| Formula | System | Theory | Remark | ¹⁷O QCC (C_Q) [MHz] |
|---|---|---|---|---|
| amorphous InGaZnO4 with a low mass density of 4.75 g cm⁻³ | O atom (bonded to 1 In, 1 Ga and 1 Zn; 3.06 Å from the defect) at an O vacancy (charge 0; the missing O was bonded to 2 In and 1 Ga; nearest metals In at 1.7 Å, Ga at 1.7 Å, In at 1.8 Å, Zn at 3.4 Å and In at 3.8 Å) | HSE06 on r2SCAN geometries | such values missed their lab check; a learned potential made the glass; the sign means little, as η is near 1 | -5.07 |